Simulation summary

Formula	Symmetry	Case	Method	Result
NiCuIn	P3m1	(112̄0) face, thickness t = 4.2 Å	PBE	electron work function 3.98 eV
IrCoNiSi₆	Imm2	neutral point defect Coᵢ, periodic cell with 36 atoms	PBEsol	maximum host-atom displacement Δr_max 0.123 Å
Mo₆SnS₈	R3̄	neutral point defect Sn(Mo), relative to the pure elements, supercell of 30 atoms	PET-MAD-S 1.6 (machine-learned potential)	formation enthalpy 2.94 eV
GaAlAsSb	P3m1	(112̄0) face, thickness t = 6.3 Å	PBEsol	surface energy σ 0.55 J m-2